DFT results

## Lu2SSe2 in Immm
PBEsol results
effective mass of electrons: 0.33 m0

## Rb2S4SnTh in P2/m
r2SCAN results
effective mass of electrons: 0.86 m0

## Pt2S7SnTeTi in Cm
PBEsol results
remark: doubtful: the gap is so narrow that the bands may be inverted
effective mass of electrons: 0.36 m0

## In2BiSbO8 in Immm
HISS+SOC results
effective mass of electrons: 0.25 m0

## CsCN in Pmmn
r2SCAN results
effective mass of electrons: 0.96 m0

## InLaTe2 in R3m
mBEEF results
effective mass of electrons: 1.32 m0

## CaGeSe4Tl2 in I-42m
BEEF-vdW results
effective mass of electrons: 0.59 m0

## B6AsP3Sb2 in P1
r2SCAN results
effective mass of electrons: 0.29 m0

## ordered Ga0.2Al0.8P in I-4m2
PBEsol results
remark: doubtful
effective mass of electrons: 0.33 m0

## ordered Na0.5Li0.5CaAs0.5P0.5 in Pmm2, superlattice with a 1 + 1 repeat
r2SCAN results
remark: doubtful
effective mass of electrons: 0.58 m0

## LiLuSTe in P3m1
LDA+SOC results
effective mass of electrons: 0.67 m0

## K3Tl2InI6 in Cm
r2SCAN results
effective mass of electrons: 0.37 m0

## Br2Cl2In3O4Sc in Fmm2
rVV10 results
effective mass of electrons: 0.32 m0

## rock salt sodium bromide in Fm-3m, ε_[110] = -2%, uniaxial
PBEsol results
effective mass of electrons: 0.31 m0

## ordered Ge0.1Si0.9 in R3m
LDA results
effective mass of electrons: 0.26 m0

## Al2N5Sc2Y in I4/mmm
HSE06 results
effective mass of electrons: 0.31 m0